DFT results

Crystal; Symmetry; Case; Method; Calculated band gap [eV]; experimental value
Ga4TaNb3O16; C2; -; evGW0@r2SCAN; 5.17; -
orthorhombic SrPd5Ga2; Immm; -1.2% biaxial strain in the (100) plane; hybrid DFT (HSE06); 0.00; -
trigonal SnSeO; P3_1; +1% biaxial strain in the (0001) plane, other dimensions held; DFT (PBEsol); 1.03; -
orthorhombic ordered Sc2CS0.5Te0.25Se0.25; Imm2; -; hybrid DFT (HSE06); 0.00; -
NaHf2N3; P-3m1; -; DFT (r2SCAN); 2.39; -
orthorhombic ordered W0.25Mo0.75S0.5Te1.5; Imm2; +1.5% biaxial strain in the (010) plane; hybrid DFT (HSE06); 0.68; -
beta-Ga2Se3; Cc; -1% uniaxial strain along [001]; HSEsol; 2.00; unstrained Ga2Se3 (β, Cc): band gap 2.04 eV (77 K, indirect, electroabsorption)
trigonal NiAgSn6; P3; -; hybrid DFT (HSE06); 0.00; -